Simulation summary

crystal; space group; system; method; result
TiNi2; Cmcm; -1% uniaxial strain along [010]; r²SCAN; "energy difference ΔE with respect to the unstrained lattice 0.675 meV atom⁻¹; tension-positive uniaxial stress -1.632 GPa"
wurtzite gallium(III) arsenide; P63mc, no. 186; (11-20) biaxial strain, ε = -1.5%; GFN1-xTB (tight binding); "energy difference ΔE with respect to the unstrained lattice 3.768 meV atom⁻¹; average in-plane stress (tensile positive) -1.694 GPa"
Ca2MgN2; C2/m; -1% biaxial strain in the (001) plane; GGA-PBEsol; "energy difference ΔE with respect to the unstrained lattice 1.681 meV atom⁻¹; average in-plane stress (tensile positive) -1.611 GPa"
CoMnZrGe; F-43m, no. 216; (001) biaxial strain, ε = +1.5%; r2SCAN+rVV10; "energy difference ΔE with respect to the unstrained lattice 7.084 meV atom⁻¹; average in-plane stress (tensile positive) 5.542 GPa"
BaSi2; P4332; +1.2% biaxial strain in the (001) plane; PBEsol+D3(BJ)-ATM+SOC; "energy difference ΔE with respect to the unstrained lattice 2.101 meV atom⁻¹; average in-plane stress (tensile positive) 1.172 GPa"
Ga4B2As3Sb3; P3m1, no. 156; (0001) biaxial strain, ε = +1%; N12; "energy difference ΔE with respect to the unstrained lattice 1.780 meV atom⁻¹; average in-plane stress (tensile positive) 1.320 GPa"
Zn3S2Se; I-4m2, no. 119; (100) biaxial strain, ε = -0.5%; PET-OMat-S (machine-learned potential); "energy difference ΔE with respect to the unstrained lattice 0.409 meV atom⁻¹; average in-plane stress (tensile positive) -0.631 GPa"
Ga2CuLiSe4; I-42m, no. 121; uniaxially strained by +1% along [100]; BEEF-vdW; "energy difference ΔE with respect to the unstrained lattice 0.280 meV atom⁻¹; tension-positive uniaxial stress 0.393 GPa"
Zr2CaTeO8; Cmmm, no. 65; +3% (001) biaxial strain, out-of-plane dimension fixed; GGA-PBEsol; "energy difference ΔE with respect to the unstrained lattice 25.40 meV atom⁻¹; average in-plane stress (tensile positive) 9.894 GPa"
Mo3WSe4Te4; P3m1, no. 156; strained +3.38% in shear between [1-100] and [11-20]; rVV10; "energy difference ΔE with respect to the unstrained lattice 4.474 meV atom⁻¹; shearing stress 1.775 GPa"
ZnCs2F5; P4/mmm, no. 123; (001) biaxial strain, ε = -1%; HSE; "energy difference ΔE with respect to the unstrained lattice 0.343 meV atom⁻¹; average in-plane stress (tensile positive) -0.324 GPa"
ZnHg2MgSe4; R3m, no. 160; uniaxially strained by +0.8% along [0001]; SevenNet-0 (machine-learned potential); "energy difference ΔE with respect to the unstrained lattice 0.311 meV atom⁻¹; tension-positive uniaxial stress 0.446 GPa"
Al2CuAgTe4; I-4, no. 82; (100) biaxial strain, ε = +3%; r2SCAN+rVV10+SOC; "energy difference ΔE with respect to the unstrained lattice 9.457 meV atom⁻¹; average in-plane stress (tensile positive) 1.721 GPa"
1T-titanium(IV) sulfide; P-3m1, no. 164; strained +1.12% in shear between [11-20] and [1-100]; r2SCAN+D3(BJ); "energy difference ΔE with respect to the unstrained lattice 0.474 meV atom⁻¹; shearing stress 0.695 GPa"
PtNa2Se2; Cmc21, no. 36; uniaxially strained by -1.2% along [010]; r²SCAN; "energy difference ΔE with respect to the unstrained lattice 0.370 meV atom⁻¹; tension-positive uniaxial stress -0.446 GPa"
two-layer pseudowollastonite (calcium metasilicate); -; uniaxially strained by +1.2% along [001]; GGA-PBEsol; "energy difference ΔE with respect to the unstrained lattice 0.672 meV atom⁻¹; tension-positive uniaxial stress 1.380 GPa"
C40 VSi2; P6222; +2.4% uniaxial strain along [11-20]; CHGNet 0.3.0 (machine-learned potential); "energy difference ΔE with respect to the unstrained lattice 2.747 meV atom⁻¹; tension-positive uniaxial stress 2.848 GPa"
BaAl2Se2Te2; Cccm; -1% uniaxial strain along [100]; r2SCAN+D4+SOC; "energy difference ΔE with respect to the unstrained lattice 0.657 meV atom⁻¹; tension-positive uniaxial stress -0.651 GPa"
MgK2H3F; Immm, no. 71; (001) biaxial strain, ε = +1%; PET-MAD-S 1.6 (machine-learned potential); "energy difference ΔE with respect to the unstrained lattice 0.689 meV atom⁻¹; average in-plane stress (tensile positive) 0.701 GPa"
SnHfO3; R3m; -3% biaxial strain in the (0001) plane; GGA-PBEsol; "energy difference ΔE with respect to the unstrained lattice 23.96 meV atom⁻¹; average in-plane stress (tensile positive) -9.033 GPa"
Zn5MgTe6; P3m1, no. 156; (10-10) biaxial strain, ε = +0.8%; PET-OMat-S (machine-learned potential); "energy difference ΔE with respect to the unstrained lattice 0.832 meV atom⁻¹; average in-plane stress (tensile positive) 0.558 GPa"
MgHg4S4Se; R3m; -0.8% biaxial strain in the (0001) plane; PBEsol+D3(BJ); "energy difference ΔE with respect to the unstrained lattice 0.829 meV atom⁻¹; average in-plane stress (tensile positive) -0.665 GPa"
GeSi2; I41/amd, no. 141; (001) biaxial strain, ε = +2.4%; GGA-PBEsol; "energy difference ΔE with respect to the unstrained lattice 11.19 meV atom⁻¹; average in-plane stress (tensile positive) 3.471 GPa"
InAl2P3; P6322, no. 182; (10-10) biaxial strain, ε = -2.4%; PET-OMAD-S (machine-learned potential); "energy difference ΔE with respect to the unstrained lattice 9.412 meV atom⁻¹; average in-plane stress (tensile positive) -3.627 GPa"
PdSe2F; C2221; +3% uniaxial strain along [100], other dimensions held; MACE-MPA-0 (machine-learned potential); "energy difference ΔE with respect to the unstrained lattice 2.730 meV atom⁻¹; tension-positive uniaxial stress 1.351 GPa"
CsTlIn2I4; P2/m; -1% uniaxial strain along [010]; GGA-PBEsol; "energy difference ΔE with respect to the unstrained lattice 0.112 meV atom⁻¹; tension-positive uniaxial stress -0.083 GPa"
Zn2HgMg2Te5; R3m, no. 160; strained +4.5% in shear between [0001] and [11-20]; r²SCAN; "energy difference ΔE with respect to the unstrained lattice 2.776 meV atom⁻¹; shearing stress 0.618 GPa"
In3AlN2PAs; P1, no. 1; uniaxially strained by -2% along [001]; r²SCAN; "energy difference ΔE with respect to the unstrained lattice 2.950 meV atom⁻¹; tension-positive uniaxial stress -2.442 GPa"
kesterite Cu2ZnGeS4; I-4; +1% biaxial strain in the (100) plane; r²SCAN; "energy difference ΔE with respect to the unstrained lattice 1.176 meV atom⁻¹; average in-plane stress (tensile positive) 1.006 GPa"
HRhS2; Pmn21; +2% biaxial strain in the (010) plane, other dimensions held; vdW-DF-cx; "energy difference ΔE with respect to the unstrained lattice 7.147 meV atom⁻¹; average in-plane stress (tensile positive) 3.707 GPa"
Al4PAs3; R3m, no. 160; (0001) biaxial strain, ε = +1%; GGA-PBEsol; "energy difference ΔE with respect to the unstrained lattice 2.191 meV atom⁻¹; average in-plane stress (tensile positive) 1.601 GPa"
LiO (lithium peroxide); P42/mnm, no. 136; uniaxially strained by -1.6% along [100]; AM05; "energy difference ΔE with respect to the unstrained lattice -0.193 meV atom⁻¹; tension-positive uniaxial stress 0.315 GPa"